DFT results

Boltzmann equation in r2SCAN+U, with Sn's mass set to 47.9 gives Li₄Sn₅O₁₂ (C2/c) (temperature: 300, mass of: Sn, mass: 47.9) a proportion of heat-carrying phonon scattering caused by 4-phonon interactions at room temperature (Peierls-Boltzmann equation, r2SCAN with a Hubbard U correction, one element assigned a different mass) of 7.3 %, a mean free path above which phonons carry half of the heat at room temperature (Boltzmann transport equation, r²SCAN+U, altered mass for one element) of 29.5 nm, a κ_lat(300 K) along the a axis from the BTE with r2SCAN+U force constants and mass substitution on one element of 6.17 W m-1 K-1, a b-axis κL at room temperature (r2SCAN+U, phonon BTE, one element's mass altered) of 5.33 W m-1 K-1 and a r²SCAN+U Boltzmann transport lattice thermal conductivity κ_lat along c at room temperature with one element assigned a different mass of 4.17 W m-1 K-1.
Boltzmann equation in r2SCAN+U, with Cd's mass set to 40 gives Cu₂CdO₄ (I4₁/a) (temperature: 300, mass of: Cd, mass: 40.0) a proportion of heat-carrying phonon scattering caused by 4-phonon interactions at room temperature (Peierls-Boltzmann equation, r2SCAN with a Hubbard U correction, one element assigned a different mass) of 5.4 %, a mean free path above which phonons carry half of the heat at room temperature (Boltzmann transport equation, r²SCAN+U, altered mass for one element) of 41.2 nm, a κ_lat(300 K) along the a axis from the BTE with r2SCAN+U force constants and mass substitution on one element of 10.71 W m-1 K-1, a b-axis κL at room temperature (r2SCAN+U, phonon BTE, one element's mass altered) of 10.71 W m-1 K-1 and a r²SCAN+U Boltzmann transport lattice thermal conductivity κ_lat along c at room temperature with one element assigned a different mass of 14.22 W m-1 K-1.